Computed values

VNbO4 (P21/c), (010) surface, 7.1 Å film; SevenNet-0 (machine-learned potential); surface energy: 0.86 J/m2
MnP-type platinum monogermanide (Pnma), (001) surface plane, 12.3 Å thin film; DFT (LDA) (remark: doubtful: it includes the strain energy of another functional's geometry); surface energy: 1.48 J/m2
alpha-cristobalite germanium(IV) oxide (P41212), (001) surface plane, 9.0 Å thin film; DFT-r2SCAN; surface energy: 1.69 J/m2
NbS4Ti (Cmmm), (010) surface plane, 8.4 Å thin film; DFT-PBE; surface energy: 0.28 J/m2
alpha-stannous sulfide, (110) surface plane, 3.8 Å thin film; PET-OMat-S (machine-learned potential); surface energy: 0.20 J/m2
orthorhombic LaInO3 (Pnma), (100) surface, 8.9 Å film; PET-OMAD-S (machine-learned potential); surface energy: 0.87 J/m2
Ca2P (R-3m), (10-11) surface, 7.1 Å film; PET-MAD-S 1.6 (machine-learned potential); surface energy: 0.64 J/m2
Pb5S2Se2Te (R-3m), (11-20) surface, 4.3 Å film; DFT-PBE (remark: doubtful: it includes the strain energy of another functional's geometry); surface energy: 0.17 J/m2
Ge3SSeTe (Cm), (010) surface plane, 10.0 Å thin film; DFT-r2SCAN (remark: doubtful: it includes the strain energy of another functional's geometry); surface energy: 0.25 J/m2
AlInN2 (I-42d), (110) surface plane, 5.0 Å thin film; DFT-PBEsol; surface energy: 1.96 J/m2
Mg5O6Zn (C2/m), (100) surface plane, 12.8 Å thin film; DFT-PBE; surface energy: 0.87 J/m2
ScVMnCo (P4mm), (110) surface, 6.2 Å film; DFT-PBE (remark: doubtful: it includes the strain energy of another functional's geometry); surface energy: 2.00 J/m2
hafnium(IV) silicate (Cmmm), (010) surface plane, 12.9 Å thin film; DFT-PBE (remark: doubtful: it includes the strain energy of another functional's geometry); surface energy: 1.06 J/m2
CoCu (C2/m), (100) surface, 10.1 Å film; DFT-PBEsol; surface energy: 1.98 J/m2
CoNiGeSi (P21/m), (001) surface, 5.8 Å film; DFT-PBEsol; surface energy: 1.94 J/m2
PRu2Sb (Pmn21), (100) surface plane, 9.4 Å thin film; MACE-MPA-0 (machine-learned potential); surface energy: 1.18 J/m2
GePd2Si (Pmc21), (010) surface plane, 6.2 Å thin film; DFT-PBE (remark: doubtful: it includes the strain energy of another functional's geometry); surface energy: 1.43 J/m2
AuSi3Sr (I4mm), (100) surface plane, 6.6 Å thin film; PET-OMat-S (machine-learned potential); surface energy: 0.67 J/m2
AgF6Li2 (P42/mnm), (100) surface plane, 9.5 Å thin film; DFT-PBEsol; surface energy: 0.30 J/m2
aluminum(III) oxide (R3m), (11-20) surface plane, 9.1 Å thin film; DFT-PBEsol; surface energy: 1.65 J/m2; vs measured: Al2O3 (phase not stated): mean surface energy = 0.905 J/m² (polycrystal)
Ta2NbN3 (P-62m), (10-10) surface, 9.0 Å film; DFT-PBE (remark: doubtful: it includes the strain energy of another functional's geometry); surface energy: 3.27 J/m2
CoNbPb (F-43m), (110) surface plane, 6.3 Å thin film; DFT-PBEsol; surface energy: 2.05 J/m2
HfSi4Ti (Amm2), (010) surface plane, 3.6 Å thin film; DFT-PBE; surface energy: 1.93 J/m2
HgIn2 (I4/mmm), (100) surface plane, 8.6 Å thin film; PET-MAD-S 1.6 (machine-learned potential); surface energy: 0.38 J/m2